First-principles data

We ran r2SCAN on Rh4Mn [I4/m, tetragonal] and found that its cell volume per atom is 13.7 Å³ per atom. When AlSO5H [C2/c, monoclinic] is calculated with r2SCAN, the D_calc is 3.03 g/cm3, the energy relative to competing phases is -18 meV/atom and the cohesion energy is 4.88 eV per atom. When LiGaS2 (lithium gallium disulfide) [Pna21, orthorhombic] is calculated with the study of doping limits (r2SCAN, against HSE06's band edges), the EC − EF at the n-type doping limit is 0.84 eV and the p-type Fermi level limit above Ev is 0.71 eV. We ran r2SCAN on CdAuZr [P63/mmc, hexagonal] and found that its formation energy is -0.47 eV per atom. We ran r2SCAN on Al2YSi2(10-13) [P-3m1, trigonal] and found that its work function φ is 4.19 eV. We ran PBEsol on SnGe2Si [I-42d, tetragonal] and found that its shear modulus of elasticity is 43 GPa and its modulus of elasticity is 107 GPa. We ran r2SCAN+rVV10 on TiRa4As4 [P-43n, cubic] and found that its cell volume per atom is 36.3 Å³ per atom. We ran the study of a defect (r2SCAN, against HSE06's band edges, with one trapped carrier's self-interaction removed) on Ta_Mo in MoSr3O6 [R-3, rhombohedral] and found that its mid-gap defect formation energy in the most favourable chemical-potential limit is 0.42 eV.